DFT results

## BiKSSe in R3m, no. 160, neutral vacant S site (VS), 28-atom cell, μ_i = μ_i(pure element)
GGA-PBEsol results
formation energy: 2.2 eV

## CsCaN3O6 in R3, neutral Cs interstitial, 44-atom cell, from the pure elements
MACE-MPA-0 (machine-learned potential) results
formation energy: 0.1 eV

## ZrCd intermetallic in P4/nmm, no. 129, neutral vacant Cd site (VCd), 36-atom cell, Cd-rich growth conditions
GGA-PBEsol results
formation energy: 1.4 eV

## kononovite (MgNaSO4F), neutral vacant O site (VO) (site 1 of 2), 32-atom cell, μ_i = μ_i(pure element)
GGA-PBEsol results
formation energy: 3.2 eV

## CoCuSn2 intermetallic in P-6m2, no. 187, neutral vacant Sn site (VSn) (next to 6 Co), 32-atom cell, μ_i = μ_i(pure element)
AM05 results
remark: doubtful: it includes the strain energy of another functional's geometry
formation energy: 3.6 eV

## Mg3YCu8 in P1, neutral Mg-on-Cu antisite (site 1 of 4), 36-atom cell, from the pure elements
SevenNet-l3i5 (machine-learned potential) results
formation energy: 0.5 eV

## LaNi3GaB (lanthanum nickel gallium boride) in P-31m, no. 162, neutral vacant La site (VLa) (next to 6 B, 2 La and 12 Ni), 36-atom cell, μ_i = μ_i(pure element)
r²SCAN results
formation energy: 1.3 eV

## SrCu3Ge2 in P63/mmc, neutral Sr interstitial, 36-atom cell, from the pure elements
SevenNet-l3i5 (machine-learned potential) results
formation energy: 1.7 eV

## Y4FeZn3 intermetallic in P4/mmm, no. 123, neutral Zn-on-Fe antisite (ZnFe), 32-atom cell, μ_i = μ_i(pure element)
PET-OMat-S (machine-learned potential) results
formation energy: -1.2 eV

## MgIn2HfO6 in R3, neutral In-on-Hf antisite, 40-atom cell, from the pure elements
GGA-PBEsol results
formation energy: 7.5 eV

## Mg2HgZn2Te5 (magnesium mercury zinc telluride) in Imm2, no. 44, neutral vacant Te site (VTe) (next to 2 Hg and 2 Zn), 30-atom cell, μ_i = μ_i(pure element)
r²SCAN+SOC results
remark: doubtful: it includes the strain energy of another functional's geometry
formation energy: 1.9 eV

## Mg4BaGe2Si in P4/mmm, no. 123, neutral vacant Si site (VSi), 32-atom cell, μ_i = μ_i(pure element)
GGA-PBEsol results
formation energy: 1.7 eV

## Hf3Rh4In intermetallic in R-3m, no. 166, neutral vacant Hf site (VHf) (8-fold site), 32-atom cell, μ_i = μ_i(pure element)
rev-vdW-DF2 results
remark: doubtful: it includes the strain energy of another functional's geometry
formation energy: 2.9 eV

## LaAg2Al2 intermetallic in P4/nmm, no. 129, neutral vacant Ag site (VAg) (5-fold site), 40-atom cell, μ_i = μ_i(pure element)
AM05 results
remark: doubtful: it includes the strain energy of another functional's geometry
formation energy: 1.3 eV

## HfNbInC (hafnium niobium indium carbide) in P-3m1, no. 164, neutral vacant C site (VC) (next to 6 Nb), 32-atom cell, μ_i = μ_i(pure element)
r²SCAN+SOC results
remark: doubtful: it includes the strain energy of another functional's geometry
formation energy: 3.2 eV

## Ta2TiC3 in P-3m1, neutral Ti vacancy, 48-atom cell, from the pure elements
GGA-PBEsol results
formation energy: 7.6 eV

## YNi4In intermetallic in F-43m, no. 216, neutral interstitial N atom (N_i), 24-atom cell, μ_i = μ_i(pure element)
HSE results
remark: doubtful: it includes the strain energy of another functional's geometry
formation energy: 0.9 eV

## ScHfN2 (scandium hafnium nitride) in P63/mmc, no. 194, neutral interstitial B atom (B_i), 32-atom cell, μ_i = μ_i(pure element)
PET-MAD-S 1.6 (machine-learned potential) results
formation energy: 3.7 eV

## LaPd4Al intermetallic in Cmmm, no. 65, neutral vacant La site (VLa), 36-atom cell, μ_i = μ_i(pure element)
r²SCAN results
formation energy: 4.8 eV

## Ti9VSi6 (titanium vanadium silicide) in P312, no. 149, neutral vanadium self-interstitial, 32-atom cell, μ_i = μ_i(pure element)
r²SCAN results
formation energy: 2.7 eV

## Fe3Sn7 intermetallic in Im-3m, no. 229, neutral interstitial B atom (B_i), 40-atom cell, Fe-rich growth conditions
HSE results
remark: doubtful: it includes the strain energy of another functional's geometry
formation energy: 1.0 eV

## AuAg3 in I4/mmm, neutral N interstitial, 32-atom cell, Au-rich
PET-OMAD-S (machine-learned potential) results
formation energy: 3.5 eV

## Pd5SnGe (palladium tin germanide) in P4/mmm, no. 123, neutral vacant Pd site (VPd) (12-fold site), 28-atom cell, μ_i = μ_i(pure element)
GGA-PBEsol results
formation energy: 1.3 eV

## Sr2Ta5O9 (strontium tantalum oxide) in P4/mmm, no. 123, neutral interstitial Ar atom (Ar_i), 32-atom cell, μ_i = μ_i(pure element)
GGA-PBEsol results
formation energy: 6.1 eV

## CaMg6Y intermetallic in P-6m2, no. 187, neutral Y-on-Mg antisite (YMg) (site 1 of 2), 48-atom cell, μ_i = μ_i(pure element)
r²SCAN results
formation energy: 0.3 eV

## TiTaW2 intermetallic in P-3m1, no. 164, neutral vacant W site (VW) (next to 4 Ta, 3 Ti and 1 W), 36-atom cell, μ_i = μ_i(pure element)
GGA-PBEsol results
formation energy: 2.9 eV

## HfWZn4 intermetallic in F-43m, no. 216, neutral interstitial N atom (N_i), 24-atom cell, μ_i = μ_i(pure element)
r²SCAN results
formation energy: -0.2 eV

## Al2S2Se in I41md, no. 109, neutral Se-on-S antisite (SeS), 40-atom cell, μ_i = μ_i(pure element)
AM05 results
remark: doubtful: it includes the strain energy of another functional's geometry
formation energy: 0.3 eV

## Al4Ga3As6Sb in Imm2, no. 44, neutral Al self-interstitial (Al_i), 28-atom cell, μ_i = μ_i(pure element)
r²SCAN results
formation energy: 3.1 eV

## Si5C3 in P3m1, no. 156, neutral vacant Si site (VSi) (site 3 of 5), 32-atom cell, Si-rich growth conditions
SCAN results
remark: doubtful: it includes the strain energy of another functional's geometry
formation energy: -2.1 eV

## V11Ir intermetallic in C2/m, no. 12, neutral vacant vanadium site (Va_V) (site 4 of 5), 24-atom cell, V-rich growth conditions
r²SCAN+SOC results
remark: doubtful: it includes the strain energy of another functional's geometry
formation energy: 3.4 eV

## AlSeO4F in P-1, no. 2, neutral O self-interstitial (O_i), 28-atom cell, μ_i = μ_i(pure element)
r²SCAN+D3(BJ)-ATM results
formation energy: 2.7 eV